DFT results

Compound & Space group & Case & experiment & Method & Remark & Result \\
\hline
mercury zinc sulfide (HgZnS2) & R3m, No. 160 & neutral S vacancy (V_S) (next to 3 Hg and 1 Zn), 28-atom simulation cell, with respect to the elemental phases & - & SevenNet-l3i5 (machine-learned potential) & - & formation energy 0.86 eV \\
GeSi5C2 & R3m & (11-20) surface, 4.9 Å film & - & DFT (PBEsol) & - & surface energy 1.14 J/m² \\
Ni2Ge & P63/mmc & - & a = 3.95, c = 5.04 Å (NiAs type) & DFT (PBEsol) & - & lattice constant a 3.971 Å; lattice constant c 5.012 Å; density 9.220 g/cm³; mean distance to the nearest neighbour 2.364 Å; shortest distance between two atoms 2.293 Å \\
Ta3Nb3CP5 & R32, No. 155 & - & - & DFT-LDA & doubtful: it includes the strain energy of another functional's geometry & formation energy -0.42 eV per atom \\
In3AsSb2 & P-3m1 & (11-20) surface, 4.1 Å film & - & DFT (PBEsol) & - & mean distance to the nearest neighbour 2.711 Å; distance between the film's outermost nuclei 3.635 Å; shortest distance between two atoms 2.647 Å \\
Hf2S2SeTe & Pm, No. 6 & - & - & rev-vdW-DF2 & doubtful & density of states within about 0.2 eV of the Fermi level 0.092 states/eV per atom \\
MnFeNi2 intermetallic & P4/mmm, No. 123 & - & - & DFT (PBE) & - & formation energy 0.00 eV per atom \\
Se2S7 & P1, No. 1 & - & - & PBE+D3(BJ) & - & density 3.016 g/cm³; mean distance to the nearest neighbour 2.124 Å; lattice constant a 6.153 Å; lattice constant b 6.247 Å; lattice constant c 6.266 Å; mean distance from Se to its 2 nearest neighbours 2.262 Å \\
tetragonal BaTiO3 & - & neutral H interstitial (H_i), supercell of 40 atoms & - & PBE+U & - & net spin moment of the cell 1 μB; largest spin moment on one atom 0.392 μB \\
Mo4AlCP2 & P-3m1, No. 164 & neutral Mo vacancy (V_Mo) (next to 3 C), 32-atom simulation cell, with respect to the elemental phases & - & PET-OMat-S (machine-learned potential) & - & formation energy 0.84 eV \\
SrAlSiH & P3m1, No. 156 & - & - & r2SCAN meta-GGA & - & volume 19.1 Å³ per atom \\
TiTaAl4 intermetallic & Amm2, No. 38 & - & - & PET-OMat-S (machine-learned potential) & - & volume 16.0 Å³ per atom \\